clean hexagonal 4H-SiC(11$\bar{2}$0), surface Si atom (bonded to 3 C, and to O of the adsorbate; 0.1 Å below the adsorbate-free surface's top heavy atom) beside intact adsorbed acetylacetone (enol), adsorbed at an areal density of 0.93/nm²
functional: r²SCAN on r²SCAN+rVV10 geometries
remark: at best metastable, as a reacted form is lower
Si Bader charge (ground state): 2.89 e
q$_{Bader}$(Si) with the core hole (hole charge included): 2.23 e

clean Si$_{0.5}$Ge$_{0.5}$(100)-p(2×2) with buckled dimers, surface Si atom (bonded to 2 Si and Ge, and to Cl and Ti of the adsorbate; 0.7 Å below the adsorbate-free surface's top heavy atom) beside reacted TiCl4 (split into Cl3Ti (on Ge and Si) and Cl (on Si)), adsorbed at an areal density of 0.82/nm²
functional: r²SCAN on r²SCAN+rVV10 geometries
remark: one random arrangement of the alloy; other products may be lower
Si Bader charge (ground state): 0.24 e
q$_{Bader}$(Si) with the core hole (hole charge included): -0.56 e